DFT results

LDA run on tetragonal U₂N₂Te in I4/mmm finished: density of states N(E) averaged over approximately E_F ± 0.4 eV = 1.832 states/eV per atom, DOS spin polarization near E_F = 81.10 %, largest local spin magnetic moment μ_spin = 1.455 μ_B
r2SCAN run on monoclinic Ti₄CoAl₃ in Cm finished: separation of the closest pair of atoms = 2.543 angstrom
r2SCAN+SOC run on Sc6NbO12 in R-3, neutral Sc vacancy, 38-atom cell finished: density of states N(E) averaged over approximately E_F ± 0.4 eV = 0.352 states/eV per atom
HSE06 run on RhNi4 in I4/m finished: net magnetization = 0.8 Bohr magnetons per atom